Computed values

compound & space group & theory & result \\
\hline
tetragonal Ag1 H4 Mo1 N1 S4 & I-4, tetragonal & r2SCAN+rVV10 & computed band gap 1.42 eV \\
tetragonal ordered Hf0.75Ti0.25Ir3 & P4/mmm, tetragonal & DFT (r2SCAN) & average volume of hafnium atoms by Bader partitioning 10.8 Å3; average volume of titanium atoms by Bader partitioning 8.4 Å3; average volume of iridium atoms by Bader partitioning 16.7 Å3 \\